Calculated properties

When WAu2Se (space group R-3m) is calculated with DFT (PBEsol) (remark: without LO-TO splitting), the highest zone-center phonon is 123 cm⁻¹.
When BeZn4S3Se2 (space group R3m) is calculated with DFT (PBEsol), the hole mass (harmonic mean over directions) is 0.360 m_e, the shear modulus (Hill average) is 33.75 GPa, the Young's modulus (Hill average) is 88.01 GPa, the elastic constant C11 is 123.1 GPa and the elastic constant C12 is 51.20 GPa.
We ran DFT-LDA on C20H10N2 (space group P-1) (pressurized to 3 GPa) and found that its hole mass (harmonic mean over directions) is 2.340 m_e.
When Sn2La2O7 pyrochlore (+1.5% uniaxial strain parallel to [110]) is calculated with DFT (PBEsol), the volume is 14 Å³ per atom.
When cotunnite HfO2 ((001) in-plane biaxial strain of +3%, no out-of-plane cell relaxation) is calculated with GLLB-SC, the hole mass (harmonic mean over directions) is 1.255 m_e.
We ran DFT (PBEsol) on Ga2Co2Ge (space group P-3m1) (-2% (0001) biaxial strain) and found that its density of states within about 0.2 eV of the Fermi level is 0.610 states/eV per atom, its energy relative to the unstrained cell is 11.62 meV/atom and its mean in-plane stress, positive in tension is -6.939 GPa.
We ran DFT (PBEsol) on GaZnScO4 (space group R3m) (+1.2% (0001) biaxial strain) and found that its energy relative to the unstrained cell is 2.649 meV/atom and its mean in-plane stress, positive in tension is 3.297 GPa.
When CrAlCa2F10 (space group P-1) is calculated with SCAN0, the magnetic moment is 0.2 μB per atom.
When TiHf4C5 (space group R-3m) is calculated with HSE06 hybrid DFT, the volume is 12 Å³ per atom.
When Ti2Ni4ZnAl (space group P-3m1) (on the lattice of Hf2Ni4ZnAl) is calculated with r²SCAN-L, the density of states within about 0.2 eV of the Fermi level is 0.830 states/eV per atom.
When Sc6TeO12 (space group R-3) (at 8 GPa) is calculated with r2SCAN meta-GGA, the median energy of the optical transitions is 8.899 eV.
We ran MACE-MPA-0+D3(BJ) (machine-learned potential) on a nanosheet of CdBr2 (remark: without LO-TO splitting) and found that its highest zone-center phonon is 175 cm⁻¹.